Calculated properties

Crystal; Space group; Case; Method; Remark; Result
famatinite (Cu3S4Sb); -; indium on the antimony site, 1/4 substitution; HSE06 hybrid DFT; -; density of states within about 0.4 eV of the Fermi energy 0.301 states/eV per atom
As2Cs2In2O; C2/m, monoclinic; -; DFT (PBEsol); -; ΔHf -0.77 eV atom⁻¹
Cr3Ni5; Cmmm, orthorhombic; gold on the nickel site (site 1 of 3), 1/20 substitution; r2SCAN meta-GGA; doubtful; ΔE_sub 0.32 eV
BrHSSr(11-20) slab; P6_3mc, hexagonal; thickness t = 11.7 Å; HSE12s; doubtful: it includes the strain energy of another functional's geometry; E_surf 0.32 J m-2
ordered Mg0.5Cd0.5Se0.75Te0.25; C2, monoclinic; copper on the cadmium site, Cu doping level: 12.5%; DFT (PBEsol); doubtful: the moment doesn't fit the electron count, so bands are partly filled on this k-mesh; "total magnetic moment per cell 0.725 Bohr magnetons; largest local spin magnetic moment μ_spin 0.206 Bohr magnetons"
CaO3Se; P2_1/c, monoclinic; antimony on the selenium site, 1/8 substitution; HSE06 hybrid DFT; -; "theoretical width of the largest electronic gap close to EF 3.344 eV; theoretical occupied-unoccupied gap 1.748 eV; total magnetic moment per cell 1 Bohr magnetons; largest local spin magnetic moment μ_spin 0.165 Bohr magnetons"
InSiS3; P-31m; Al substituting for Si, 1 in 6; rev-vdW-DF2; doubtful: the cell isn't fully relaxed; ΔE_sub 0.30 eV
RbTlS; C2/m; (110) surface, 16.8 Å film; DFT-LDA; -; theoretical smallest valence-to-conduction band gap at the same k-point 1.421 eV
AlBNP; P3m1, trigonal; germanium on the boron site, 1/9 substitution; HSE06 hybrid DFT; -; "theoretical width of the largest electronic gap close to EF 1.942 eV; theoretical occupied-unoccupied gap 0.000 eV"
pyrite-type GeN2; Pa-3, cubic; silver on the germanium site, 1/16 substitution; HSE06 hybrid DFT; -; "theoretical width of the largest electronic gap close to EF 1.873 eV; theoretical occupied-unoccupied gap 0.000 eV; total magnetic moment per cell 1 Bohr magnetons; largest local spin magnetic moment μ_spin 0.330 Bohr magnetons"
Au2CsP; Cmcm, orthorhombic; -; HSE06 hybrid DFT; -; "unit-cell parameter a 4.585 angstrom; unit-cell parameter b 14.78 angstrom; c lattice constant 7.648 angstrom; theoretical density 7.147 g/cm3; average nearest-neighbor distance ⟨dNN⟩ 2.700 angstrom; average distance from P to its 4 nearest neighbors 2.361 angstrom"
Hf4Cr3C2N5; R3m; S substituting for N (site 1 of 5), 6.67% S; HSE06 hybrid DFT; doubtful: the cells may differ in a second way, such as a distortion that only some of them made, so their differences needn't come from the stated change; "total magnetic moment per cell 24.65 Bohr magnetons; largest local spin magnetic moment μ_spin 2.749 Bohr magnetons"
AuY3Zn2; P-3m1, trigonal; silver on the gold site, 1/6 substitution; r2SCAN+rVV10; -; density of states within about 0.4 eV of the Fermi energy 0.671 states/eV per atom
RuCoAl2; P4/mmm; -; HSE06 hybrid DFT; -; theoretical bandgap energy 0.00 eV
Co2FeNi2; I4mm, tetragonal; -; r2SCAN meta-GGA; -; "density of states within about 0.2 eV of the Fermi energy 0.801 states/eV per atom; spin polarization P close to the Fermi level -63.81 %; isotropic shear modulus μ (Hill approximation) 81.32 GPa; E_VRH 215.8 GPa; single-crystal elastic constant C11 376.7 GPa; single-crystal elastic constant C12 80.26 GPa"
Heusler AlCo2Ti; -; platinum on the cobalt site, 1/16 substitution; DFT-LDA; -; "density of states within about 0.4 eV of the Fermi energy 0.758 states/eV per atom; spin polarization P close to the Fermi level 14.02 %; total magnetic moment per cell 6.187 Bohr magnetons; largest local spin magnetic moment μ_spin 0.462 Bohr magnetons"